When monoclinic PuCuCl6 (space group C2/m) is calculated with hybrid DFT (HSE06), the calculated least direct gap is 2.71 eV.
We ran hybrid DFT (HSE06) on tetragonal PtCoSbO6 (space group P4_2nm) and found that its calculated least direct gap is 2.23 eV and its calculated band gap with spin-orbit coupling is 2.19 eV.
We ran hybrid DFT (HSE06) on PbFe(BO3)2 (space group R-3) and found that its calculated least direct gap is 1.91 eV.
When TiMnRhSi (space group F-43m) is calculated with hybrid DFT (HSE06), the calculated least direct gap is 1.78 eV and the calculated band gap with spin-orbit coupling is 1.35 eV.